HSE06-D3(BJ)//r²SCAN+rVV10 predicts that the reaction O-H* + GeF4 → O-GeF3* + HF (first ligand exchange) on hydroxylated α-Al2O3(0001) (15.3 bridging OH nm⁻²) (A_cell = 1.37 nm²) (remark: not checked against measurements) has a binding energy of the reactant to the surface (negative if bound) of -1.39 eV, an E(separated products) − E(separated reactants) of -0.52 eV, a ΔE from infinitely separated reactants to infinitely separated products for the best of the sites tested of -0.99 eV, an energy of reaction with all products still adsorbed, relative to the isolated reactants of -1.09 eV and an energy of desorption of the volatile reaction product of 0.57 eV.

RPBE at r²SCAN's lattice predicts that a carbon substitutional on oxygen adjacent to a calcium substitutional on zirconium in baddeleyite (O2Zr) (defect charge -1, O site with CN = 3, C1 point symmetry) has a C–O bond length at the defect of 1.440 Å.

LAK on r²SCAN geometries gives an O atom (bonded to 1 In and 3 Zn; 2.59 Å from the defect) at interstitial H (charge -1; as H on metal; nearest metals Zn at 1.7 Å, Zn at 1.8 Å, Zn at 2.9 Å, Zn at 2.9 Å and In at 3.1 Å) in amorphous oxide with a metal composition of In:Ga:Zn = 5:1:6 (remark: such values missed their lab check; a learned potential made the glass; usually not the lowest form at this charge) an electric quadrupole coupling constant C_Q of the O-17 nucleus of 1.73 MHz.

r²SCAN+rVV10 predicts that vacancy-compensated Sc-doped Pca2₁ ZrO2, Sc on 12.5% of cation sites and vacancies on 3.12% of O sites ((111) film, 0% biaxial strain, Zr28Sc4O62 SQS cell, homogeneous polarization switching via Pbcm with O crossing the cation planes) (remark: the polar phase is strongly distorted) has a mean anion–cation relative displacement of 0.818 Å and an effective charge per anion over the polarization reversal path of -2.00 e.

HSE06 hybrid DFT predicts that nitrogen vacancy (V_N) in the vicinity of the Al2O3/Al0.25Ga0.75N(0001) interface (Al0.25Ga0.75N (000-1) N-face against Al2O3, interface 2, 6.1 Å into Al0.25Ga0.75N, site bonded to 4 Ga) (remark: one site in one model; a metastable level; this method missed its lab check) has a Franck–Condon (vertical) charge transition level, 0 → -1, above the Al0.25Ga0.75N valence band edge of 4.14 eV, a reorganisation energy released in charge state -1 after vertical charge transition from 0 of 0.79 eV, a Franck–Condon (vertical) charge transition level, -1 → 0, above the Al0.25Ga0.75N valence band edge of 2.53 eV, a reorganisation energy released in charge state 0 after vertical charge transition from -1 of 0.82 eV and a configuration coordinate displacement ΔQ for the 0/-1 transition of 2.9 amu^½ Å.

HSE06 on r²SCAN geometries gives an In atom (bonded to 6 O; to 5 O without the defect; 2.64 Å from the defect) at interstitial H (charge +1; as a hydroxyl; nearest metals Zn at 2.5 Å, Ga at 2.6 Å, In at 2.6 Å, In at 2.7 Å and In at 2.7 Å) in amorphous oxide with a metal composition of In:Ga:Zn = 2:3:1 (remark: such values missed their lab check, which had only other elements; a learned potential made the glass; the sign means little, as η is near 1) a ¹¹⁵In quadrupole coupling C_Q (eQV_zz/h) of -218 MHz.

HSE06 ΔSCF on r²SCAN+rVV10 geometries predicts that a C atom (in a molecule with no bond to the surface; bonded to 3 H and C; one of 12 alike) of intact adsorbed Hf(OtBu)4 on β-Si3N4(0001) with 6.0 NH2 and 6.0 NH per nm² (coverage 0.67 per nm²) (remark: its lab check passed, but had no case like this) has a C 1s binding energy (referenced to the vacuum level of the adsorbate-free surface, calibrated to one measured line) of 289.36 eV.

RPBE//r²SCAN+rVV10 predicts that the etch step *TaF2 + *F → TaF3(g) (the Ta is an adatom, and takes F from the terrace) on (110) surface of tantalum carrying 0.8 F per nm² on the terrace (1.23 nm² slab cell) (remark: not checked against measurements) has a ΔE_rxn before desorption of the products of 0.64 eV and a reaction energy, final state the adsorbed product in its most stable form found of 0.29 eV.

ωB97M-V/SMD//B3LYP-D4 predicts that the reaction in which H3PO4 cleaves the B–O bond of the borosilicate glass model fragment B(OH)2-OSi(OH)3 in an aqueous medium (etchant 1 mol dm⁻³, 1 additional explicit solvent water, associative mechanism) (remark: this method missed its lab check) has a Gibbs energy of activation at 25 °C taken as the largest increase from the reactants or any preceding minimum of 49.8 kJ mol⁻¹, a log₁₀(k_TST/s⁻¹) per bond (25 °C, [etchant] = 1 M) of 4.1 and a log_10 of the second-order transition-state theory rate constant per bond in M⁻¹ s⁻¹ (25 °C, dilute limit) of 4.1.

PBEsol on HSE06 geometries gives an interstitial potassium atom in alpha-quartz O2Si in P3_221, no. 154 (charge 0, spin 1/2, about C1 symmetry, nucleus: O with 2 Si at 1.60 to 1.75 Å and 1 K at 2.76 Å, 1.75 Å from the atom with the most spin) (remark: this charge is never the stable one) a ¹⁷O A_iso of -111 MHz, an anisotropic ¹⁷O hyperfine coupling constant b (A∥ = a + 2b) of -17.5 MHz, a ¹⁷O quadrupole coupling constant of -3.76 MHz and a Voronoi spin population of the atom of 0.129 electrons.

r2SCAN meta-GGA predicts that a tungsten substitutional on hafnium in HfO2 in Pca2_1, no. 29 (μ_tot(q = -3) = 1 μB, μ_tot(q = -4) = 0 μB) (remark: such barriers missed their lab check, and real ones can be far lower) has a classical activation energy for electron capture at charge -3, from the CC diagram of 0.17 eV and a Marcus barrier height for electron trapping at the defect with charge -3 of 0.11 eV.

r2SCAN meta-GGA predicts that ordered P-for-As substitution (1 per 8 As sites) in AsGa in F-43m, no. 216 (neutral Ga8As7P supercell, space group F-43m, (111)[11-2] shear, all other stress components relaxed) (remark: not checked against measurements; earlier instabilities weren't tested) has an ideal shear strength τ_max (first peak of true stress vs. strain) of 6.52 GPa, a critical engineering shear strain at the stress peak of 38.5 % and a change in ideal shear strength relative to the pure host of 2.5 %.

RPBE gives Ru impurity at a Σ19 [1-10](331) symmetric tilt GB in fcc Cu (area per solute atom of 1.11 nm²) (remark: the same calculation in r2SCAN missed its lab check) an energy change on moving the solute from a substitutional site in bulk Cu to the most stable segregation site of -0.06 eV.

r²SCAN+rVV10//rev-vdW-DF2 predicts that the reaction Ru(dmbd)(CO)3(g) + 17/3 O3(g) → Ru(s) + 6 CO2(g) + 3 CO(g) + 5 H2O(g) (dmbd: 2,3-dimethylbutadiene) (remark: this method missed its lab check, putting depositions too far uphill) has a reaction energy without zero-point or thermal corrections of -41.94 eV, a Gibbs free energy change at 200 °C for gaseous reactants and products each at 1 bar of -46.78 eV, a Gibbs free energy change at 300 °C for gaseous reactants and products each at 1 bar of -47.80 eV and a Gibbs free energy change at 400 °C for gaseous reactants and products each at 1 bar of -48.80 eV.

r2SCAN meta-GGA gives an In atom (neighbours O at 2.09, 2.10, 2.11, 2.13 and 2.21 Å; nearest metal Zn at 2.97 Å; 5.12 Å from the defect) at an O vacancy holding one H (charge 0; as H on metal; the missing O was bonded to 1 In, 1 Ga and 2 Zn; nearest metals Zn at 1.8 Å, Ga at 1.9 Å, Zn at 2.1 Å, In at 2.6 Å and Zn at 3.3 Å) in amorphous oxide with a metal composition of In:Ga:Zn = 4:2:3 (remark: a learned potential made the glass; it may ionize in a larger cell; this form is never the stable one in HSE06) an atomic s spin population ρs in the PAW sphere of 0.008 electrons, a p contribution to the atom's net spin in its projector augmented-wave (PAW) sphere of 0.002 electrons and an on-site d spin population (PAW sphere) of 0.000 electrons.

transition-state theory on r²SCAN+rVV10 gives the reaction Ge-Se + HF → Ge-F + H-Se of one molecule with one Ge-Se bond in amorphous GeSe (at one 2.4 Å bond picked for a low product, with the attacked Ge bonded to 4 Se, and the leaving Se to 2 Ge at an angle of 94° to the bond) (remark: not checked against measurements; a learned potential made the glass; other bonds change too; no tunnelling or back reaction) a log10 of the pre-exponential factor in s⁻¹ at 900 °C, including the zero-point contribution of 12.7.

rev-vdW-DF2 predicts that TiCp adsorbed on Si/Ti-terminated Ti5Si3(0001) (remark: this method missed its lab check) has a formation energy relative to Ti(s), CH4(g) and H2(g) of 3.22 eV.

LAK on r²SCAN geometries gives an O atom (bonded to 3 Ga; 2.75 Å from the defect) at an O vacancy holding two H (charge 0; as two H on metals; the missing O was bonded to 3 Ga; nearest metals Ga at 1.6 Å, Ga at 2.1 Å, Ga at 2.4 Å, In at 3.3 Å and Ga at 3.4 Å) in amorphous In-Ga-O with In:Ga = 1:1 (remark: such values missed their lab check; a learned potential made the glass; includes a lasting rearrangement of the glass) an electric quadrupole coupling constant C_Q of the O-17 nucleus of 5.69 MHz.

HSE06 ΔSCF on r²SCAN geometries gives a Ga atom (neighbours O at 1.78, 1.85 and 1.95 Å; H at 1.53 Å; nearest metal Ga at 3.17 Å; 1.53 Å from the defect) at an O vacancy holding two H (charge 0; as two H on metals; the missing O was bonded to 1 In and 2 Ga; nearest metals Ga at 1.6 Å, Ga at 2.1 Å, In at 2.4 Å, Ga at 3.2 Å and Ga at 3.6 Å) in amorphous In-Ga-O with In:Ga = 1:5 (remark: not checked against measurements; a learned potential made the glass) a Ga 2p BE shift vs. mean Ga BE of the defect-free film of -0.90 eV.

HSE06 hybrid DFT predicts that an As vacancy near the HfO2/Ga-terminated GaAs(001) interface (4.7 Å into the GaAs from interface 1, the upper cation-terminated (001) face of GaAs against HfO2, site bonded to 4 Ga) (remark: one site in one model; the defect moves or rebonds away from this site) has a net spin moment of the cell at charge -3 of 0.00 μB and a minimum Ga–Ga distance across the vacancy (q = -3) of 2.41 Å.

HSE06 on r²SCAN+rVV10 geometries gives wurtzite AlN with In on 8.33% of the cation sites and Y on 8.33% of the cation sites (stress-free, one quasi-random Al40In4Y4N48 cell, uniform polarization reversal through the layered hexagonal structure) a computed energy band gap (at the transition state) of 3.58 eV.

ωB97X-D3(BJ) gives the reaction CpNi(NO)(g) + N2H4(g) → Ni(NH2NH)(NO)(g) + C5H6(g) a H–N bond length (reacting bond, second reactant) of 1.02 Å and a Mayer's bond order for the reacting hydrogen-nitrogen bond in the second-listed reactant of 0.99.

r²SCAN ΔSCF on r²SCAN+rVV10 geometries predicts that a Cl atom (bonded to Si) of intact adsorbed Si(nPr)Cl3 on clean W(110) surface (surface coverage 0.88 nm⁻²) (remark: not checked against measurements; at best metastable, as a reacted form is lower; a charge-transfer final state, so the main line may lie higher) has a core-level Cl 2p3/2 binding-energy shift (relative to Cl bonded to Si in gaseous Si(nPr)Cl3, after adding the adsorbate-free surface's work function) of -0.51 eV and a final-state (screening) part of the Cl 2p3/2 shift (relative to Cl bonded to Si in gaseous Si(nPr)Cl3, after adding the adsorbate-free surface's work function) of -1.78 eV.

HSE06 hybrid DFT predicts that hydrogen interstitial (H_i) in amorphous In-Sb oxide with In:Sb = 5:1 (mean value over the sites) (remark: a learned potential made the glass; not checked against measurements) has a lowest one-hop O–O proton transfer barrier, q = +1 of 0.69 eV.

r²SCAN+rVV10 gives a surface Al atom (bonded to 3 N, and to O of the adsorbate; level with the adsorbate-free surface's top heavy atom; one of 2 alike) beside reacted hexafluoroacetylacetone (enol) (split into C5H2F5O2 (on Al and N) and F (on Al)) on clean AlN(10-10) surface (surface coverage 1.08 nm⁻²) (remark: other products may be lower) a minimum Al–N bond length of 1.83 Å, a longest Al–N bond length of 1.95 Å and a bond length between surface Al and adsorbate O of 1.83 Å.

optB86b-vdW on r²SCAN geometries gives vacancy-mediated migration of gallium in AlRu in Pm-3m, no. 221 (substituting for Al, as a complex with a vacant Al site) (remark: not checked against measurements; a structure wasn't relaxed in its final electronic state; the vacancy wasn't relaxed in its final electronic state; in the lowest pair an atom of Ru has filled the Al vacancy and left its own site empty) a binding energy of the solute–vacancy pair (positive values mean binding) of 0.13 eV.

ωB97X-D3(BJ) predicts that the gas-phase abstraction Zr(N(CH3)2)4 + OH → Zr(CH3NCH2)(N(CH3)2)3 + H2O has a ΔS_rxn at 298 K and 1 bar of 6.8 J/(mol K) and a ΔZPVE from reactants to products of 0.6 kJ mol⁻¹.

ωB97M-V/SMD//B3LYP-D4 predicts that the first transition state in the aqueous cleavage of the Ge-Ge bond of GeH(GeH3)(OH)-GeH3 (a cluster model of germanium) by HF with H3O⁺ (3 further explicit waters, etchant at 1 mol/L, its parts already together, associative path; at this point: Ge-F forms and H transfer) has a WBI of the Ge–Ge bond to the leaving group of 0.97, an IAO-derived charge of the germanium center of 0.53 e, a leaving Ge atom charge (IAO) of 0.30 e and a Wiberg index for the partially formed Ge-F bond of 0.21.

r²SCAN ΔSCF on HSE06 geometries gives an O atom (bonded to 2 Al at 1.74 to 1.76 Å with an angle of 112°; 3.4 Å from the defect's centre; 4.8 Å into the amorphous Al2O3 from the other interface) at an O vacancy (charge 0; 5.1 Å into the amorphous Al2O3 from the interface) in a stack of a-HfO2-coated a-Al2O3 (remark: atoms' shifts narrowly missed their lab check; one small model of the interface) a defect-induced shift in the O 1s binding energy of the same atom of -0.05 eV.

LAK on r²SCAN geometries gives tetragonal SnO2 (P42/mnm) doped with 5.7×10²⁰ cm⁻³ P (2.08% of the Sn sites) (periodically doped with neutral impurities, r2SCAN cell parameters from before doping, excluding SOC) (remark: the same calculation in HSE06 missed its lab check) a computed band gap change of the undoped host at the same electron concentration in a jellium background of -0.001 eV, an optical band gap widening (undoped host, same electron concentration, jellium background) of 0.991 eV, a Drude effective mass of the pure host with as many conduction electrons on a homogeneous positive background of 0.350 mₑ and a bare plasma energy of the jellium-doped host at the same electron density of 1.50 eV.

RPBE on r²SCAN geometries gives vacancy-mediated migration of platinum in MoP in P-6m2, no. 187 (substituting for P, as a complex with a vacant P site) (remark: not checked against measurements; activation energies built on it missed their lab check) a migration energy in the (001) plane of 1.61 eV, an upper-bound activation energy for migration in three dimensions of 3.41 eV and a maximum saddle-point energy of the dopant-moving jumps, with the lowest dopant–vacancy pair as zero of 1.32 eV.

binary-encounter-Bethe (BEB) theory on G0W0 levels//ωB97X-D3(BJ) gives gaseous Sn(SiH3)3 (name: tris(silyl)tin) (remark: not checked against measurements) a total EI cross section (8 eV) of 0.0837 Å², a total EI cross section (10 eV) of 0.684 Å², a total EI cross section (12 eV) of 1.99 Å², a total EI cross section (15 eV) of 5.18 Å², a total EI cross section (20 eV) of 10.4 Å² and a total EI cross section (30 eV) of 16.4 Å².